Computed values

LAK run on YPd (space group Cmcm), r²SCAN meta-GGA geometry, axes labelled b, c, a from longest to shortest finished: mean Fermi velocity = 5.75 ×10⁵ m/s
DFT-PBEsol run on ScAg2In (space group Fm-3m), DFT-r2SCAN optimised crystal structure finished: mean Fermi velocity = 6.50 ×10⁵ m/s
r²SCAN + SOC run on Ta2AlC MAX phase (space group P6_3/mmc), DFT-r2SCAN optimised crystal structure finished: mean Fermi velocity = 6.79 ×10⁵ m/s
DFT-r2SCAN run on CaPtSn (space group Pnma), relaxed using the r2SCAN functional, b the shortest axis and c the longest finished: mean Fermi velocity = 6.35 ×10⁵ m/s
LAK run on LuTl3 (space group Pm-3m), DFT-r2SCAN optimised crystal structure finished: mean Fermi velocity = 10.6 ×10⁵ m/s
DFT-HSE06 run on CrB-type tantalum monoboride, r2SCAN-relaxed structure, c < a < b finished: mean Fermi velocity = 8.71 ×10⁵ m/s
r²SCAN + SOC run on CaCu2Sn2 (space group C2/m), r2SCAN-optimized geometry with lattice parameters b < c < a finished: mean Fermi velocity = 8.32 ×10⁵ m/s
LAK run on HgTaS2 (space group R-3m), DFT-r2SCAN optimised crystal structure (remark: without dispersion, so weakly bound layers or chains may lie too far apart; the lattice has imaginary phonons at 295 K in one or more functionals) finished: mean Fermi velocity = 6.05 ×10⁵ m/s
DFT-r2SCAN run on TaIrTe4 (space group Pmn21), r2SCAN structure, axes a < b < c (remark: without dispersion, so weakly bound layers or chains may lie too far apart; its Fermi surface is small, so slight doping could change this greatly) finished: mean Fermi velocity = 2.83 ×10⁵ m/s
LAK run on Ba3Cd2Sb4 (space group C2/m), r2SCAN-optimized geometry with lattice parameters b < c < a (remark: without dispersion, so weakly bound layers or chains may lie too far apart; its Fermi surface is small, so slight doping could change this greatly) finished: mean Fermi velocity = 3.51 ×10⁵ m/s
DFT-r2SCAN run on Zr2PdH2 (space group I4/mmm), DFT-r2SCAN optimised crystal structure finished: mean Fermi velocity = 4.53 ×10⁵ m/s
DFT-r2SCAN run on K2SrIn7 (space group Cmcm), relaxed using the r2SCAN functional, a the shortest axis and c the longest finished: mean Fermi velocity = 5.77 ×10⁵ m/s
r²SCAN + SOC run on ScNiSn (space group P-62m), DFT-r2SCAN optimised crystal structure finished: mean Fermi velocity = 4.91 ×10⁵ m/s
r²SCAN + SOC run on Mg3Au (space group P-3c1), r2SCAN structure finished: mean Fermi velocity = 8.65 ×10⁵ m/s
DFT-PBEsol run on Cu3Au-type NbIr3, DFT-r2SCAN optimised crystal structure finished: mean Fermi velocity = 7.50 ×10⁵ m/s
DFT-r2SCAN run on ZrP (zirconium monophosphide) (space group Fm-3m), DFT-r2SCAN optimised crystal structure finished: mean Fermi velocity = 8.67 ×10⁵ m/s
r²SCAN + SOC run on Cs2Cu5Se4 (space group Cmcm), r²SCAN meta-GGA geometry, axes labelled b, c, a from longest to shortest finished: mean Fermi velocity = 2.65 ×10⁵ m/s
DFT-HSE06 run on LaAuGe (space group P6_3mc), DFT-r2SCAN optimised crystal structure finished: mean Fermi velocity = 4.98 ×10⁵ m/s
DFT-HSE06 run on Lu3Ir3Ga8 (space group Immm), relaxed using the r2SCAN functional, a the shortest axis and c the longest finished: mean Fermi velocity = 5.00 ×10⁵ m/s
DFT-PBEsol run on SrNi2P4 (space group Fddd), r2SCAN structure, axes a < b < c finished: mean Fermi velocity = 4.14 ×10⁵ m/s
DFT-HSE06 run on Nb4CoP (space group P4/mcc), DFT-r2SCAN optimised crystal structure finished: mean Fermi velocity = 3.19 ×10⁵ m/s
DFT-PBEsol run on Fe3Al2Si4 (space group Cmcm), r²SCAN meta-GGA geometry, axes labelled b, c, a from longest to shortest finished: mean Fermi velocity = 5.22 ×10⁵ m/s
DFT-r2SCAN run on LaAu (space group Cmcm), r2SCAN structure, axes a < c < b finished: mean Fermi velocity = 5.69 ×10⁵ m/s
DFT-HSE06 run on ZrNbP (space group Pnma), relaxed using the r2SCAN functional, b the shortest axis and c the longest finished: mean Fermi velocity = 4.88 ×10⁵ m/s
DFT-r2SCAN run on BaZnSi (space group P6_3/mmc), DFT-r2SCAN optimised crystal structure finished: mean Fermi velocity = 4.96 ×10⁵ m/s
r²SCAN + SOC run on Os2Al3 (space group I4/mmm), r2SCAN structure finished: mean Fermi velocity = 5.01 ×10⁵ m/s
DFT-HSE06 run on LiTi3S6 (space group P-3m1), r2SCAN structure (remark: without dispersion, so weakly bound layers or chains may lie too far apart) finished: mean Fermi velocity = 4.28 ×10⁵ m/s
DFT-r2SCAN run on Cs4Au7Sn2 (space group R-3m), DFT-r2SCAN optimised crystal structure finished: mean Fermi velocity = 5.56 ×10⁵ m/s
r²SCAN + SOC run on L12 LuGa3, DFT-r2SCAN optimised crystal structure finished: mean Fermi velocity = 10.3 ×10⁵ m/s
DFT-r2SCAN run on LuPt2Si (space group Pnma), structure relaxed with r2SCAN, axes chosen so that a > b > c finished: mean Fermi velocity = 4.52 ×10⁵ m/s
r²SCAN + SOC run on CaSb2 (calcium diantimonide) (space group P2_1/m), relaxed using the r2SCAN functional, b the shortest axis and c the longest (remark: without dispersion, so weakly bound layers or chains may lie too far apart) finished: mean Fermi velocity = 5.02 ×10⁵ m/s
r²SCAN + SOC run on luberoite (Pt5Se4), relaxed using the r2SCAN functional, b the shortest axis and c the longest finished: mean Fermi velocity = 4.52 ×10⁵ m/s